First-principles data

PBE0-D3(BJ) predicts that the gas-phase reaction GeH2(py) → GeH2 + pyridine (py: pyridine) has a d<sub>reactant</sub>(Ge-N), leaving ligand of 2.130 Å, a sum of Wiberg-Mayer bond orders to the leaving ligand of 0.52, a compliance-based force constant of the bond that breaks of 102 N/m, a total Bader charge of the departing ligand in the reactant complex of 0.11 e and a non-ZPE-corrected dissociation energy to fragments in their unrelaxed geometries of 123 kJ mol⁻¹.